Relaxed structures from a DFT study of an O vacancy near the interface of GeO2 on Ge(001)

They can include metastable forms and reference structures, such as a clean host or a free molecule. Learned potentials proposed many of the starting structures, and made any amorphous part.

A periodic cell (Ge248H12O125, charge +1, net moment 1 μB), relaxed in HSE06:
385
Lattice="11.3532 11.3532 0 -11.3532 11.3532 0 0.4811 -0.3806 28.5721" pbc="T T T"
H -7.028 9.325 0.07
H 4.299 9.329 0.064
O -6.36 16.216 0.121
O 4.999 16.198 0.133
O -5.546 11.92 0.555
O 5.799 11.892 0.568
O -2.773 8.238 0.807
O -8.201 14.188 0.837
O 3.154 14.179 0.84
O -2.786 19.606 0.788
H -0.202 5.437 1.027
H -0.199 16.8 1.028
Ge 2.015 7.432 1.312
Ge -1.591 9.473 1.333
Ge -4.151 12.716 1.318
Ge 7.195 12.715 1.321
Ge 2.031 18.787 1.306
Ge -1.59 20.832 1.316
Ge -1.176 4.37 1.534
Ge -7.491 9.18 1.504
Ge 3.846 9.18 1.502
Ge -9.379 13.006 1.46
Ge 1.965 13.008 1.456
Ge -7.083 15.39 1.512
Ge 4.266 15.386 1.52
Ge -1.172 15.734 1.538
Ge -3.909 18.482 1.641
Ge -3.902 7.119 1.658
Ge 0.179 8.386 2.683
Ge -8.305 11.179 2.731
Ge -2.757 11.192 2.661
Ge 3.034 11.178 2.731
Ge 8.599 11.193 2.655
Ge 0.186 19.743 2.667
Ge 0.165 2.748 2.754
Ge 2.929 5.632 2.761
Ge -5.455 14.135 2.829
Ge 0.161 14.104 2.755
Ge 5.891 14.13 2.835
Ge 2.93 16.988 2.764
Ge -5.62 8.36 2.866
Ge 5.725 8.362 2.857
Ge -2.625 5.59 3.029
Ge -2.633 16.953 3.021
Ge -1.291 12.613 4.091
Ge 10.063 12.612 4.09
Ge 1.533 4.191 4.197
Ge -9.844 9.876 4.155
Ge -4.173 9.862 4.181
Ge 1.506 9.873 4.162
Ge 7.177 9.864 4.171
Ge -6.867 12.606 4.172
Ge 4.478 12.601 4.171
Ge 1.533 15.545 4.196
Ge -4.107 4.156 4.312
Ge 4.388 6.91 4.276
Ge -1.152 7.03 4.281
Ge -4.109 15.517 4.312
Ge 4.393 18.26 4.28
Ge -1.154 18.392 4.269
Ge -8.346 14.075 5.54
Ge 3.003 14.072 5.538
Ge -2.654 2.682 5.603
Ge -2.689 8.449 5.58
Ge 2.949 8.417 5.589
Ge 0.095 11.25 5.601
Ge -2.654 14.038 5.603
Ge -2.693 19.806 5.572
Ge 2.95 19.769 5.585
Ge 0.097 22.603 5.598
Ge 0.189 5.573 5.699
Ge -5.507 11.249 5.675
Ge 5.842 11.246 5.67
Ge -5.553 16.895 5.711
Ge 0.184 16.928 5.69
Ge 5.804 16.888 5.711
Ge -1.265 4.126 7.037
Ge -4.094 7.009 7.014
Ge -6.964 9.812 7.022
Ge 4.388 9.812 7.025
Ge 10.048 9.841 7.043
Ge -9.798 12.679 6.969
Ge 1.555 12.677 6.971
Ge -1.263 15.481 7.036
Ge -4.096 18.371 7.012
Ge 1.596 6.998 7.082
Ge -1.301 9.84 7.051
Ge -4.074 12.659 7.064
Ge 7.275 12.656 7.059
Ge 4.382 15.446 7.062
Ge -6.971 15.453 7.066
Ge 1.593 18.349 7.074
Ge 0.164 2.718 8.448
Ge -2.697 5.568 8.423
Ge -5.525 8.399 8.444
Ge 5.827 8.405 8.449
Ge -8.394 11.252 8.399
Ge 2.961 11.252 8.405
Ge 0.166 14.071 8.449
Ge -2.7 16.925 8.416
Ge 0.123 19.754 8.445
Ge 2.995 5.554 8.492
Ge 0.129 8.404 8.459
Ge -2.687 11.244 8.506
Ge 8.66 11.244 8.5
Ge -5.521 14.061 8.467
Ge 5.829 14.055 8.466
Ge 2.994 16.901 8.481
Ge -4.115 4.164 9.845
Ge -9.788 9.822 9.826
Ge 1.574 9.827 9.842
Ge -6.978 12.644 9.843
Ge -4.11 15.525 9.845
Ge -1.249 1.309 9.886
Ge 1.56 4.129 9.894
Ge -6.922 6.969 9.876
Ge -1.292 6.969 9.868
Ge 4.434 6.977 9.887
Ge -4.126 9.811 9.891
Ge 7.221 9.822 9.897
Ge 4.376 12.643 9.852
Ge -1.241 12.664 9.894
Ge 1.566 15.479 9.893
Ge -1.296 18.323 9.86
Ge -8.362 8.413 11.25
Ge 2.994 2.705 11.305
Ge -2.68 2.771 11.253
Ge 5.826 5.539 11.308
Ge 0.129 5.556 11.291
Ge -2.704 8.382 11.308
Ge 3.005 8.424 11.273
Ge 8.64 8.382 11.297
Ge -5.597 11.217 11.269
Ge 0.183 11.218 11.291
Ge 5.756 11.227 11.292
Ge 11.524 11.21 11.273
Ge -2.674 14.132 11.255
Ge 3.001 14.06 11.315
Ge 0.127 16.906 11.276
Ge 5.826 16.892 11.305
Ge 1.584 6.989 12.649
Ge -4.173 12.717 12.561
Ge 7.178 12.727 12.588
Ge 1.569 18.339 12.636
Ge 1.602 1.235 12.706
Ge -1.279 4.15 12.735
Ge 4.399 4.133 12.738
Ge -4.137 6.96 12.729
Ge 7.215 6.966 12.727
Ge -6.994 9.809 12.743
Ge -1.23 9.791 12.692
Ge 10.108 9.789 12.678
Ge 1.614 12.6 12.732
Ge -1.262 15.506 12.739
Ge 4.402 15.495 12.748
Ge 4.37 9.82 12.784
Ge -2.741 11.306 13.885
Ge 8.599 11.286 13.896
Ge 0.183 2.664 14.063
Ge 2.955 5.581 14.115
Ge -5.596 8.36 14.145
Ge 0.228 8.368 14.132
Ge -5.55 14.017 14.121
Ge 0.204 14.037 14.094
Ge -2.697 16.945 14.145
Ge 2.944 16.951 14.105
Ge 0.198 19.712 14.113
Ge -2.696 5.591 14.16
Ge 5.768 8.349 14.178
Ge -8.398 11.19 14.242
Ge 5.834 14.065 14.155
Ge 2.98 11.224 14.288
Ge -4.064 9.855 15.306
Ge 7.299 9.841 15.352
Ge -1.306 12.596 15.367
Ge 10.029 12.589 15.357
Ge 1.572 4.095 15.479
Ge -4.131 15.482 15.484
Ge 1.594 15.478 15.518
Ge -1.197 6.963 15.553
Ge -6.889 12.555 15.62
Ge 7.235 15.519 15.566
Ge -1.215 18.323 15.556
Ge 4.244 18.387 15.63
Ge 4.296 6.978 15.665
Ge 1.547 9.761 15.732
Ge 4.493 12.618 15.661
Ge 1.514 21.1 15.694
Ge -2.202 8.95 16.559
Ge 9.133 8.92 16.65
Ge -0.471 10.771 16.717
Ge 10.884 10.779 16.719
Ge -2.457 14.237 16.738
Ge -2.433 2.872 16.774
Ge 3.249 2.948 16.873
Ge -0.037 5.257 16.88
Ge 5.668 5.359 16.936
Ge -5.361 11.114 16.889
Ge 6.02 11.145 16.915
Ge 3.316 14.396 16.931
Ge -0.056 16.627 16.894
Ge 5.626 16.826 16.885
O -1.303 4.104 17.294
Ge 2.944 8.362 17.289
O -1.336 15.475 17.27
Ge 2.896 19.752 17.291
O 4.508 4.086 17.352
O 4.499 15.595 17.5
H -4.493 11.988 17.796
H 6.905 11.984 17.837
H 0.565 5.62 18.22
O -4.986 6.427 18.193
O 8.352 8.603 18.243
O -2.932 8.82 18.177
O -0.515 11.511 18.345
O 11.039 11.615 18.29
O 8.472 13.498 18.333
O -2.974 13.588 18.311
H 0.48 16.999 18.259
O 2.509 2.509 18.422
Ge -6.691 9.729 18.392
Ge 4.659 9.76 18.401
O 2.548 13.831 18.426
O 2.1 7.397 18.587
O 2.002 18.778 18.561
O -7.39 11.105 19.265
O 3.964 11.132 19.273
O -0.677 7.486 19.356
O -5.863 8.742 19.617
O 1.128 9.702 19.647
O 6.867 15.321 19.6
O -4.431 15.562 19.59
O -0.739 18.888 19.555
Ge -4.986 7.244 19.739
Ge -2.143 8.414 19.669
O 5.449 8.76 19.692
O 1.126 21.069 19.714
Ge 0.959 7.975 19.791
Ge 8.339 14.382 19.821
Ge -3.031 14.487 19.79
Ge 0.946 19.346 19.845
Ge -2.166 19.886 19.759
Ge -0.226 10.783 19.891
Ge 11.197 10.887 19.851
Ge 2.734 3.064 20.053
O -1.564 3.928 20.133
O 3.992 4.289 20.143
Ge 2.692 14.348 20.079
O -1.566 15.349 20.128
O 3.956 15.523 20.244
O 9.707 10.093 20.336
O -3.392 7.504 20.447
O -1.596 9.86 20.494
O 1.289 3.867 20.583
O 1.239 15.159 20.551
Ge 5.593 15.795 20.717
Ge -5.745 15.862 20.709
Ge 6.27 7.806 20.826
O -5.671 6.162 20.946
O 7.995 7.893 20.875
Ge -7.297 11.632 20.909
Ge 4.049 11.631 20.921
O 0.348 0.752 20.953
O 0.286 12.025 20.964
O 2.986 12.976 21.119
O -8.264 13.066 21.087
O -3.28 13.391 21.119
O 5.724 6.201 21.155
O 8.102 13.29 21.16
Ge -0.289 3.893 21.316
O -5.646 12.042 21.308
Ge -0.31 15.235 21.326
O 5.683 12.038 21.375
O 1.244 7.581 21.47
O 1.294 18.897 21.492
O 3.631 10.217 21.871
O -7.803 10.309 21.912
O -0.449 5.411 22.115
Ge -4.731 13.301 22.077
Ge 6.643 13.3 22.11
O -5.462 14.892 22.122
O 5.927 14.887 22.17
O -0.414 16.731 22.172
O 5.777 8.345 22.547
O -0.613 14.04 22.546
Ge 0.039 1.095 22.634
O -0.577 2.718 22.561
O -5.654 8.443 22.58
Ge -0.001 12.417 22.637
Ge 0.421 6.739 22.772
Ge 0.47 18.068 22.8
Ge -6.898 9.541 23.183
Ge 4.477 9.543 23.207
O 10.259 11.288 23.219
O -1.138 11.283 23.25
O -0.894 7.558 23.617
O -0.886 18.891 23.604
O 1.438 1.038 23.666
O 3.476 2.979 23.74
O -3.634 6.441 23.69
O 1.416 12.368 23.653
O -4.348 12.939 23.72
O 3.471 14.278 23.685
O -3.609 17.695 23.725
Ge -5.216 7.204 23.759
O 7.032 12.939 23.752
O 1.726 6.291 23.858
Ge 6.159 7.032 23.866
O 1.74 17.644 23.917
O 4.677 6.112 23.983
O 4.694 17.533 23.968
O 3.35 8.594 24.088
O -8.088 8.662 24.105
O 5.18 10.799 24.136
O -6.268 10.859 24.137
H 3.961 14.995 24.097
H 4.062 3.548 24.245
Ge 2.162 2.29 24.642
Ge -2.11 6.725 24.601
Ge 3.184 6.917 24.57
O -3.378 10.424 24.554
O 8.032 10.423 24.565
Ge -4.742 11.504 24.626
Ge 2.156 13.626 24.611
Ge -2.056 18.06 24.621
Ge 3.222 18.334 24.565
Ge 6.682 11.511 24.659
O 0.975 3.532 24.907
Ge -1.772 11.089 24.871
Ge 9.657 11.079 24.851
O 0.981 14.875 24.891
O -1.3 5.256 25.1
O 6.093 8.234 25.113
O -5.285 8.251 25.166
O -1.278 16.604 25.158
O -0.915 9.791 25.634
O 10.497 9.764 25.595
H -1.78 12.377 25.67
H 9.652 12.363 25.657
Ge -0.126 4.315 25.989
O -2.617 7.612 26.027
O 2.826 12.9 26.045
Ge -0.078 15.656 26.012
O -2.607 18.997 25.995
O -8.531 12.919 26.08
O 3.091 6.707 26.288
O -4.881 12.039 26.281
O 6.479 12.032 26.301
O 3.118 18.098 26.293
O 1.682 10.248 26.44
Ge -4.25 8.012 26.532
Ge 7.12 8.015 26.521
O -9.649 10.243 26.458
O -0.991 3.026 26.803
O -0.955 14.376 26.823
O 0.513 7.763 26.897
Ge 0.191 9.468 26.909
O 0.512 19.104 26.943
Ge 0.216 20.813 26.911
Ge -8.665 11.519 27.092
Ge 2.668 11.521 27.078
O 0.852 5.126 27.198
O 6.421 6.582 27.206
O 0.911 16.467 27.205
O -4.958 6.617 27.287
Ge 1.738 6.631 27.448
O -7.12 10.774 27.411
O 4.218 10.766 27.381
Ge 1.78 17.99 27.442
O -4.429 9.462 27.482
O 6.896 9.454 27.455
Ge -5.387 10.944 27.531
Ge 5.942 10.942 27.544
O -3.255 4.348 27.672
O -3.252 15.686 27.669
Ge -2.012 3.234 28.223
Ge -1.996 14.585 28.228
Ge -4.416 5.419 28.443
Ge -4.411 16.77 28.422
O -0.509 21.27 28.434
O -0.476 9.903 28.462
O -9.532 11.969 28.533
O 1.814 11.982 28.52
O 8.598 13.019 28.547
O -2.726 13.014 28.555

A periodic cell (Ge248H12O125), relaxed in HSE06:
385
Lattice="11.3532 11.3532 0 -11.3532 11.3532 0 0.4811 -0.3806 28.5721" pbc="T T T"
H -7.012 9.296 0.064
H 4.341 9.296 0.069
O -6.34 16.198 0.138
O 5.018 16.188 0.143
O -5.534 11.887 0.568
O 5.8 11.899 0.583
O -2.766 8.241 0.815
O -8.189 14.189 0.842
O -2.773 19.596 0.817
O 3.161 14.186 0.853
H -0.191 5.439 1.026
H -0.188 16.794 1.037
Ge 2.026 7.422 1.289
Ge -1.58 9.475 1.334
Ge -4.147 12.709 1.319
Ge 7.199 12.714 1.322
Ge 2.024 18.778 1.295
Ge -1.587 20.832 1.33
Ge -9.38 13.008 1.435
Ge -1.164 4.371 1.53
Ge -7.489 9.166 1.494
Ge 3.862 9.167 1.498
Ge 1.969 13.01 1.454
Ge -7.073 15.387 1.525
Ge 4.279 15.386 1.532
Ge -1.163 15.724 1.535
Ge -3.892 7.118 1.661
Ge -3.896 18.471 1.665
Ge 0.201 8.386 2.673
Ge -8.3 11.178 2.708
Ge -2.741 11.198 2.662
Ge 3.053 11.177 2.717
Ge 8.607 11.2 2.662
Ge 0.197 19.745 2.671
Ge 0.179 2.751 2.751
Ge 2.941 5.64 2.76
Ge -5.443 14.133 2.834
Ge 0.176 14.108 2.763
Ge 5.909 14.135 2.844
Ge 2.941 16.995 2.765
Ge -5.612 8.362 2.863
Ge 5.739 8.363 2.867
Ge -2.609 5.593 3.03
Ge -2.61 16.947 3.032
Ge -1.277 12.618 4.096
Ge 10.077 12.621 4.091
Ge 1.547 4.196 4.192
Ge -9.83 9.883 4.151
Ge -4.162 9.869 4.174
Ge 1.523 9.879 4.155
Ge 7.189 9.87 4.177
Ge -6.863 12.605 4.162
Ge 4.49 12.605 4.17
Ge 1.547 15.553 4.201
Ge -4.092 4.167 4.321
Ge 4.401 6.913 4.281
Ge -1.134 7.038 4.275
Ge -4.094 15.516 4.315
Ge 4.404 18.269 4.283
Ge -1.136 18.395 4.275
Ge -8.33 14.084 5.534
Ge 3.023 14.085 5.541
Ge -2.633 2.694 5.609
Ge -8.387 8.431 5.587
Ge 2.966 8.426 5.588
Ge -2.673 8.461 5.571
Ge -11.237 11.262 5.598
Ge 0.115 11.258 5.6
Ge -2.637 14.046 5.607
Ge -2.674 19.816 5.574
Ge -5.532 5.554 5.719
Ge 0.208 5.582 5.694
Ge -5.495 11.259 5.667
Ge 5.859 11.258 5.674
Ge -5.535 16.901 5.712
Ge 0.206 16.941 5.698
Ge -1.24 4.142 7.04
Ge -4.071 7.035 7.018
Ge -6.946 9.828 7.023
Ge 4.406 9.823 7.025
Ge -1.288 9.851 7.046
Ge 10.068 9.854 7.045
Ge -9.777 12.695 6.969
Ge 1.573 12.692 6.971
Ge -1.246 15.494 7.038
Ge -4.078 18.381 7.011
Ge 1.613 7.008 7.079
Ge -4.062 12.669 7.061
Ge 7.295 12.669 7.063
Ge -6.955 15.461 7.064
Ge 4.4 15.464 7.069
Ge 1.613 18.367 7.08
Ge -2.668 5.594 8.421
Ge -5.5 8.431 8.45
Ge 5.851 8.421 8.449
Ge -8.367 11.275 8.402
Ge 2.981 11.268 8.401
Ge 0.187 14.089 8.449
Ge -2.677 16.943 8.417
Ge 0.195 2.739 8.453
Ge 3.017 5.568 8.491
Ge 0.145 8.416 8.451
Ge -2.672 11.259 8.502
Ge 8.687 11.261 8.505
Ge -5.502 14.075 8.466
Ge 5.855 14.075 8.468
Ge 3.014 16.926 8.492
Ge 0.148 19.776 8.453
Ge -4.083 4.192 9.838
Ge -9.758 9.85 9.828
Ge 1.587 9.842 9.828
Ge 4.398 12.66 9.846
Ge -4.09 15.542 9.839
Ge -1.216 1.331 9.889
Ge 1.59 4.15 9.907
Ge -6.892 7 9.879
Ge -1.266 6.989 9.876
Ge 4.456 6.994 9.884
Ge -4.113 9.849 9.911
Ge 7.246 9.837 9.899
Ge -6.954 12.668 9.853
Ge -1.224 12.679 9.886
Ge 1.58 15.503 9.899
Ge -1.274 18.343 9.863
Ge -2.641 2.808 11.246
Ge -2.651 14.152 11.245
Ge 0.214 -0.112 11.282
Ge 3.033 2.732 11.323
Ge -5.497 5.563 11.297
Ge 0.163 5.581 11.305
Ge 5.856 5.562 11.304
Ge -2.688 8.405 11.305
Ge 3.02 8.448 11.257
Ge 8.673 8.406 11.305
Ge -8.321 8.457 11.254
Ge 0.198 11.23 11.278
Ge 5.782 11.249 11.286
Ge -5.571 11.271 11.307
Ge 3.022 14.078 11.306
Ge 0.142 16.933 11.29
Ge -4.144 12.785 12.602
Ge 7.213 12.763 12.562
Ge 1.614 18.371 12.621
Ge 1.641 1.269 12.73
Ge -4.115 6.984 12.728
Ge 1.62 7.02 12.66
Ge 7.241 6.987 12.726
Ge -1.222 9.816 12.686
Ge 10.153 9.817 12.678
Ge 1.63 12.612 12.709
Ge -1.257 15.52 12.742
Ge 4.435 15.511 12.727
Ge -1.241 4.173 12.752
Ge 4.441 4.168 12.755
Ge 4.377 9.845 12.763
Ge -6.972 9.858 12.776
Ge -2.725 11.333 13.893
Ge 8.652 11.345 13.866
Ge 0.238 2.705 14.098
Ge 3.011 5.627 14.127
Ge -5.575 8.381 14.148
Ge 0.23 8.391 14.121
Ge 5.78 8.381 14.145
Ge 0.219 14.041 14.071
Ge 5.861 14.08 14.133
Ge 2.976 16.961 14.079
Ge 0.273 19.755 14.106
Ge -2.678 5.611 14.162
Ge -5.479 14.126 14.193
Ge -2.68 16.966 14.161
Ge 2.99 11.249 14.272
Ge -8.348 11.266 14.301
Ge -4.051 9.88 15.312
Ge 7.315 9.893 15.263
Ge -1.298 12.633 15.372
Ge 10.076 12.62 15.372
Ge 1.641 4.151 15.506
Ge 1.627 15.473 15.469
Ge -1.139 18.322 15.5
Ge -4.095 4.17 15.558
Ge -1.179 6.979 15.555
Ge 4.524 12.633 15.633
Ge -4.107 15.609 15.646
Ge 4.273 18.382 15.613
Ge 4.327 7.038 15.679
Ge 1.529 9.799 15.703
Ge -6.812 12.655 15.672
Ge 1.559 21.147 15.733
Ge 9.171 8.933 16.474
Ge -2.195 8.959 16.561
Ge -0.48 10.795 16.72
Ge 10.865 10.762 16.715
Ge -2.405 2.894 16.782
Ge -2.403 14.278 16.787
Ge 3.366 3.091 16.931
Ge -0.008 5.281 16.894
Ge -5.323 11.14 16.917
Ge 6.029 11.139 16.866
Ge 3.33 14.396 16.905
Ge 0.012 16.63 16.863
Ge 5.637 16.81 16.876
Ge 5.699 5.569 17.12
Ge 2.915 8.421 17.244
O -1.248 4.099 17.309
O -1.238 15.474 17.326
Ge 2.947 19.748 17.273
O 4.475 15.619 17.506
O 4.492 4.32 17.57
H -4.419 11.967 17.83
H 6.914 11.973 17.791
O 8.393 8.648 18.046
H 0.577 5.65 18.236
O -4.944 6.392 18.174
O -2.935 8.797 18.171
H 0.649 17.005 18.18
O 2.547 2.425 18.348
Ge 4.708 9.695 18.308
O -2.889 13.523 18.317
O 8.455 13.516 18.32
Ge -6.646 9.702 18.383
O 10.7 11.422 18.36
O -0.527 11.502 18.356
O 2.54 13.806 18.372
O 2.084 7.441 18.544
O 2.094 18.79 18.568
Ge 6.304 6.945 19.349
O -0.669 7.486 19.343
O 5.589 8.559 19.34
O -7.415 11.024 19.264
O 4.037 11.018 19.268
O -0.678 18.741 19.296
O -4.636 15.249 19.536
O -5.83 8.703 19.603
O 6.691 15.2 19.551
Ge -2.219 19.558 19.558
Ge -4.984 7.186 19.731
Ge -2.152 8.379 19.665
O 1.106 9.715 19.68
O 0.997 21.032 19.7
Ge 0.967 7.984 19.788
Ge -3.137 14.355 19.819
Ge 8.211 14.354 19.818
Ge 0.926 19.296 19.78
Ge 10.929 10.674 19.909
Ge -0.268 10.77 19.906
Ge 2.531 2.858 20.032
Ge 2.6 14.278 20.047
O -3.452 18.495 20.149
O -1.793 4.018 20.208
O -1.752 15.323 20.21
O 3.789 4.003 20.345
O 3.82 15.493 20.303
O 1.029 3.655 20.357
O -3.39 7.445 20.437
O 9.577 9.668 20.432
O 1.092 15.034 20.446
O -1.636 9.834 20.492
O 5.495 6.092 20.686
Ge -5.912 15.714 20.678
Ge 5.482 15.733 20.711
O -5.713 6.103 20.907
Ge -7.446 11.536 20.914
Ge 3.994 11.541 20.912
O -0.026 0.609 20.97
O 0.18 12.032 20.978
O -8.644 12.788 21.016
O 2.893 12.876 21.032
O -3.388 13.23 21.122
O 8.017 13.241 21.143
Ge -0.429 3.859 21.278
O -5.86 12.119 21.333
Ge -0.408 15.195 21.309
O 5.6 12.022 21.378
O 1.225 18.867 21.443
O 1.249 7.556 21.455
O -7.848 10.177 21.91
O 3.517 10.2 21.901
O -0.408 5.379 22.075
Ge -4.831 13.28 22.106
Ge 6.571 13.252 22.121
O -0.44 16.71 22.121
O -5.46 14.912 22.163
O 5.877 14.858 22.171
Ge -0.187 1.044 22.644
O -0.674 2.71 22.555
O -5.675 8.367 22.582
O 5.68 8.389 22.582
O -0.681 14.035 22.572
Ge -0.081 12.407 22.656
Ge 0.44 6.705 22.762
Ge 0.427 18.044 22.771
Ge -6.919 9.461 23.189
Ge 4.429 9.475 23.189
O -1.219 11.271 23.265
O 9.985 11.334 23.295
O 3.351 2.779 23.555
O -0.903 7.511 23.591
O 3.403 14.229 23.628
O -0.905 18.871 23.597
O 1.222 0.941 23.672
O -3.648 6.387 23.693
O 1.326 12.345 23.683
O -4.411 12.887 23.73
O -3.647 17.771 23.694
Ge -5.236 7.136 23.769
Ge 6.116 7.162 23.77
O 6.98 12.869 23.753
H 3.861 3.503 23.929
O 4.677 6.127 23.948
O 1.72 6.246 23.859
O 1.715 17.604 23.867
H 3.926 14.932 24.023
O 4.672 17.468 23.976
O -8.101 8.599 24.134
O 3.241 8.604 24.12
O -6.3 10.792 24.13
O 5.034 10.8 24.152
Ge 3.193 6.914 24.543
Ge 2.063 2.184 24.561
Ge -2.114 6.688 24.585
O -3.42 10.377 24.592
Ge -4.788 11.455 24.637
Ge 2.11 13.603 24.603
Ge -2.119 18.064 24.596
Ge 3.188 18.265 24.556
O 7.901 10.357 24.695
Ge 6.546 11.457 24.668
O 0.989 3.509 24.899
Ge -1.814 11.055 24.895
O 0.969 14.883 24.892
Ge 9.505 11.056 24.952
O -1.308 5.221 25.092
O -1.322 16.6 25.126
O -5.307 8.198 25.165
O 6.02 8.202 25.178
O -0.928 9.761 25.631
O 10.484 9.776 25.591
H -1.828 12.332 25.71
H 9.503 12.305 25.807
Ge -0.119 4.29 25.974
O -2.625 7.585 26.007
O -8.561 12.82 25.972
O 2.808 12.897 26.036
Ge -0.128 15.654 25.984
O -2.632 18.982 26.006
O 3.081 6.665 26.269
O -4.93 12.012 26.285
O 6.374 12.035 26.306
O 3.067 18.025 26.282
Ge -4.253 7.991 26.52
Ge 7.089 8.012 26.525
O -9.644 10.165 26.507
O 1.662 10.257 26.453
O -0.981 3.004 26.8
O -0.986 14.36 26.799
O 0.506 7.754 26.927
Ge 0.184 9.458 26.909
O 0.464 19.077 26.949
Ge 0.182 20.788 26.911
Ge -8.688 11.492 27.073
Ge 2.651 11.529 27.086
O 0.834 5.113 27.194
O 0.842 16.45 27.21
O -4.954 6.604 27.298
O 6.41 6.611 27.297
Ge 1.744 6.61 27.421
Ge 1.732 17.959 27.436
O -4.445 9.441 27.47
O 6.881 9.453 27.486
O -7.144 10.775 27.462
O 4.177 10.774 27.481
Ge -5.406 10.92 27.546
Ge 5.916 10.931 27.564
O -3.237 4.346 27.675
O -3.239 15.696 27.683
Ge -1.997 3.225 28.219
Ge -1.995 14.578 28.222
Ge -4.4 5.411 28.449
Ge -4.4 16.769 28.449
O -0.522 21.264 28.44
O -0.492 9.909 28.457
O -9.549 12.023 28.492
O 1.788 12.023 28.518
O -2.736 13.012 28.552
O 8.607 13.016 28.551
